DFT results

Task: estimate the PBEsol on HSE06 geometries result for the hydrogen–scandium complex (Hᵢ–Sc_Hf) in hafnium zirconate (HfZrO₄) (space group Pc) (polar orthorhombic phase, Hf and Zr in alternate (001) planes, charge -1, spin 1/2, about C1 symmetry, nucleus: Sc with 7 O at 2.10 to 2.32 Å and 1 H at 2.36 Å, part of the defect, 3.77 Å from the atom with the most spin) (remark: this charge is never the stable one).
Answer: spin density integrated over the atom's Voronoi cell 0.006 electrons

Q: What does DD-PBE0 on HSE06 geometries give for the manganese–gallium complex (Mnᵢ–Ga_Si) in c-elemental silicon (charge 0, spin 2, about Cs symmetry, nucleus: Si with 4 Si at 2.34 to 2.43 Å and 1 Mn at 2.45 Å, 2.45 Å from the atom with the most spin)?
A: The spin density integrated over the atom's Voronoi cell is 0.046 electrons.

Q: What does r²SCAN on HSE06 geometries give for palladium replacing silicon in beta-trisilicon tetranitride (space group P6₃/m) (charge -1, spin 3/2, about Cs symmetry, nucleus: Si with 4 N at 1.68 to 1.74 Å, 3.09 Å from the atom with the most spin) (remark: the ground state is unsure)?
A: The spin density integrated over the atom's Voronoi cell is 0.014 electrons.

Task: estimate the PBEsol on HSE06 geometries result for Co on Ge's site in diamond-cubic Ge (space group Fd-3m) (at the measured lattice, charge -2, spin 3/2, about Td symmetry, nucleus: Ge with 4 Ge at 2.44 to 2.46 Å, 3.97 Å from the atom with the most spin, mean of 12 alike).
Answer: spin density integrated over the atom's Voronoi cell 0.025 electrons

Task: estimate the DD-PBE0 on HSE06 geometries result for iron replacing silicon in 3C-carborundum (space group F-43m) (3C polytype, charge 0, spin 2, about C3v symmetry, nucleus: Si with 4 C at 1.86 to 1.89 Å, 3.09 Å from the atom with the most spin, mean of 6 alike) (remark: may be spin-contaminated).
Answer: spin density integrated over the atom's Voronoi cell 0.024 electrons

Task: estimate the r²SCAN on HSE06 geometries result for rhodium replacing hafnium in monoclinic hafnium dioxide (space group P2₁/c) (charge +1, spin 1, about C1 symmetry, nucleus: Rh with 6 O at 1.84 to 2.14 Å, part of the defect and with the most spin).
Answer: spin density integrated over the atom's Voronoi cell 1.085 electrons

Task: estimate the r²SCAN on HSE06 geometries result for the beryllium–vacancy pair (V_C–Be_C) in diamond (carbon) (charge -2, spin 1, about C3v symmetry, nucleus: C with 3 C at 1.51 to 1.53 Å and 1 Be at 1.73 Å, 2.96 Å from the atom with the most spin, mean of 3 alike).
Answer: spin density integrated over the atom's Voronoi cell 0.055 electrons

Q: What does HSE06 give for the tantalum–hafnium complex (Ta_Zr–Hf_Zr) in monoclinic zirconium oxide (space group P2₁/c) (charge 0, spin 1/2, about C1 symmetry, nucleus: Zr with 7 O at 2.05 to 2.29 Å, 3.44 Å from the atom with the most spin)?
A: The spin density integrated over the atom's Voronoi cell is 0.012 electrons, the s contribution to the site's PAW-sphere spin magnetisation is 0.003 electrons and the d-projected spin magnetization within the atom's PAW sphere is 0.009 electrons.